Calculated properties

An H atom (neighbours In at 1.85 Å (which has 4 O), In at 2.12 Å (5 O); nearest O at 2.62 and 2.64 Å) at interstitial H (charge -1; as H on metal; nearest metals In at 1.9 Å, In at 2.1 Å, Ga at 3.1 Å, Zn at 3.3 Å and Zn at 3.5 Å) in amorphous InGaZnO4 of low density (5.24 g/cm³) was studied in DFT (r2SCAN) (remark: such values missed their lab check, which had only other elements; a learned potential made the glass; usually not the lowest form at this charge), where its ²H quadrupole coupling C_Q (eQV_zz/h) equals 0.056 MHz and its η (EFG) equals 0.06.